{"compound": "monoclinic ZrO2", "space_group": "P21/c", "system": "(110) surface, 3.6 Å film", "observed": "ZrO2 (monoclinic, P21/c): mean surface energy = 2.9 J/m² (surface enthalpy, hydrated surface, averaged over facets, calorimetry on nanoparticles)", "method": "PBEsol", "surface energy per unit area [J/m2]": 1.1}
{"compound": "tetragonal Ru2Al3", "space_group": "I4/mmm, No. 139", "system": "Ag incorporated on the Al sublattice (next to 6 Al and 8 Ru), substitution level 1/15", "method": "HSE06", "remark": "doubtful: it includes the strain energy of another functional's geometry", "energy of substitution [eV]": 3.5}